Calculated properties

When a (111)-oriented surface of fcc Ru (t_film = 6.5 Å) is calculated with PBE (remark: doubtful: it includes the strain energy of another functional's geometry), the surface energy is 2.25 J/m².